Calculated properties

Compound	Symmetry	Case	Method	Remark	Result
Ru2Ir9Co	P4/mmm	at 3 GPa	DFT (LDA)	-	DOS within ~0.4 eV of E_F 1.012 states/eV per atom; largest on-site spin moment 0.001 Bohr magnetons
BaNb7O9	P4/mmm	-	DFT-HSE06	-	DOS within ~0.4 eV of E_F 0.153 states/eV per atom
HfSnPt2S8	P2/m	-	rVV10	-	DOS within ~0.4 eV of E_F 0.200 states/eV per atom; polycrystalline shear modulus in the Voigt-Reuss-Hill approximation 26.38 GPa; E_VRH 66.60 GPa; Poisson's ratio (Voigt–Reuss–Hill average) 0.262
In4CuO7	C2/m	-	r²SCAN+rVV10	-	DOS within ~0.4 eV of E_F 0.079 states/eV per atom
VPt4	C2/m	-	DFT-HSE06	-	DOS within ~0.4 eV of E_F 0.826 states/eV per atom
ZrTiFe2Ir2Ga2	I222	-	DFT-PBEsol	-	DOS within ~0.4 eV of E_F 0.411 states/eV per atom; relative energy vs. the P-4m2 ordering with 100% heteroatomic pairs 69.69 meV/atom
Co2AlSi	Fm-3m	ferromagnetic	WC	-	DOS within ~0.4 eV of E_F 0.471 states/eV per atom; spin polarization around the Fermi energy 14.05 %; largest on-site spin moment 0.573 Bohr magnetons
TiNbC	P3m1	P3m1-type order, 25% pairs of dissimilar atoms	vdW-DF-cx	-	DOS within ~0.4 eV of E_F 0.782 states/eV per atom
WRuIr2O8	Cmm2	+3% axial strain along [100] at fixed cross-section	DFT-PBEsol	-	DOS within ~0.4 eV of E_F 0.531 states/eV per atom
SrCaNb2O6	Pmn21	ε_[010] = +2.25%, uniaxial	DFT-PBEsol	-	DOS within ~0.4 eV of E_F 0.302 states/eV per atom; strain energy 3.107 meV/atom; uniaxial normal stress (compression negative) 3.739 GPa
Cs3RbIr2Cl2Br10	Pmm2	at 4 GPa	BEEF-vdW	-	DOS within ~0.4 eV of E_F 0.619 states/eV per atom
ZrWSn2S8	C2/m	-	SCAN	-	DOS within ~0.4 eV of E_F 0.353 states/eV per atom
Mg2VPN4	Fmm2	-	optB86b-vdW	-	DOS within ~0.4 eV of E_F 0.353 states/eV per atom; largest on-site spin moment 1.238 Bohr magnetons
CoNi3Ge2	P3m1	-	optPBE-vdW	-	DOS within ~0.4 eV of E_F 0.686 states/eV per atom
Hf5Ga3	P63/mcm	+1.6% biaxial strain in the (0001) plane, other dimensions held	DFT-r2SCAN	-	DOS within ~0.4 eV of E_F 0.681 states/eV per atom; strain energy 10.02 meV/atom; average in-plane stress (tensile positive) 5.099 GPa
VSn4	I-42m	ε_[100] = +1%, uniaxial	DFT-r2SCAN	-	DOS within ~0.4 eV of E_F 0.397 states/eV per atom
Sr4In2Zn6Sn3Ge5	Fmm2	+1.5% biaxial strain in (001), no Poisson relaxation	r²SCAN+rVV10	-	DOS within ~0.4 eV of E_F 0.190 states/eV per atom; strain energy 4.492 meV/atom; average in-plane stress (tensile positive) 1.983 GPa
BaSrMg5Cd5	Pmmm	-	DFT-PBEsol	-	DOS within ~0.4 eV of E_F 0.512 states/eV per atom
Ga2In2B2AsSb5	Pmm2	external pressure of 3 GPa	DFT-PBEsol	-	DOS within ~0.4 eV of E_F 0.073 states/eV per atom
La6GdSe8	Fm-3m	-	DFT-HSE06	-	DOS within ~0.4 eV of E_F 0.395 states/eV per atom; spin polarization around the Fermi energy 7.62 %; largest on-site spin moment 7.108 Bohr magnetons
TiVCr2N4	P2/m	-	DFT-r2SCAN	doubtful	DOS within ~0.4 eV of E_F 0.419 states/eV per atom; total energy with respect to the Pmmm-ordered phase -3.667 meV/atom
Ni2Pd4Cu3Sn3	P3m1	-	rVV10	-	DOS within ~0.4 eV of E_F 0.490 states/eV per atom
Co2AgAl4	R-3m	ferromagnetic	DFT-PBEsol	-	DOS within ~0.4 eV of E_F 0.589 states/eV per atom; spin polarization around the Fermi energy -20.83 %; largest on-site spin moment 0.583 Bohr magnetons
MnIr3	I4/mmm	parallel spin configuration	WC	-	DOS within ~0.4 eV of E_F 0.979 states/eV per atom; spin polarization around the Fermi energy 16.67 %; largest on-site spin moment 2.228 Bohr magnetons